Crystal	Space group	Case	Theory	Remark	Energy above its best site at the step [eV]
AlNi	Pm-3m	atomic Cl_ads on the (110) face, unreconstructed, with the step along [1-11], on the vicinal (5 4 -1) surface with terraces 10.5 Å wide, one Cl per 9.9 Å of step, with Cl at the step, bonded to 1 Ni of the step's edge, 1 Al of the terrace and 1 Ni of the terrace	DFT-PBEsol	not checked against measurements; on a coarse k-mesh; may be a saddle	0.56
Cu	Fm-3m	atomic P_ads on the (111) face, A step (close-packed, square microfacet) on (557), unreconstructed, 12.4-Å-wide terraces, 1 P/7.6 Å of step, hcp threefold hollow at the step, P–Cu coordination 1 (terrace) + 2 (step edge)	DFT-PBEsol	not checked against measurements; on a coarse k-mesh; may be a saddle	0.87